With HSE06, we obtain for interstitial F paired with N at the C position in 4H-carborundum (P63mc, #186) (polytype 4H, quasicubic (k) C lattice site, defect charge +1, total spin 1/2, point group ≈ Cs) (remark: this charge is never the stable one) a net spin on all the C atoms of 0.24 electrons, a net spin on all the F atoms of 0.08 electrons, a net spin on all the N atoms of 0.65 electrons and a net spin on all the Si atoms of 0.03 electrons.